Simulation summary

bare Mo(110), bis(acetylacetonato)dioxomolybdenum adsorbed on a full inhibitor layer of (dimethylamino)trimethylsilane (bound by SiMe3(NMe2) → SiC5H14N* + ½ H2; 2.0 per nm²), 1.54 nm² cell / r2SCAN+rVV10 (remark: the inhibitors move aside, over an unknown barrier) / shortest distance from the molecule's O to the surface's Mo 2.06 angstrom / precursor Mo height above the top non-hydrogen atom of the undisturbed layer -2.1 angstrom / total Bader charge of the adsorbed molecule -2.18 e